When the neutral magnesium vacancy (V(Mg)) (site 1 of 3) in Ta3Mg5N8 [R-3m] (32-atom supercell, elemental reference states) is calculated with r2SCAN+D3(BJ)-ATM, the energy of formation is 3.67 eV.
We ran DFT-r2SCAN on a rhodium-on-cobalt substitution (Rh(Co)) (site 3 of 3) in Al4PtCo3 [P4/mmm] (1/12 substitution) and found that its a-axis lattice constant is 3.988 Å, its unit cell dimension c is 6.148 Å, its mean dopant-site bond length (CN = 8) is 2.505 Å and its ΔV_atom/V_atom is 1.185 %.